## adsorbate-free Si0.25Ge0.75(001)-(2×1) with its in-plane lattice constrained to that of Si (−3.0%), reaction Si2H6(g) → Si2H5* + H* (dissociative adsorption) at the two atoms of one dimer (bare Si and bare Si), 2.36 nm² cell
r2SCAN+rVV10 results
remark: one random arrangement of the alloy
d(Si–Si) at the TS (bond formed): 2.79 angstrom
TS distance between the H and Si atoms that become bonded: 1.59 angstrom
TS bond length of the Si–H bond that is cleaved: 1.74 angstrom
lower limit of the transition-state imaginary frequency: 141 cm^-1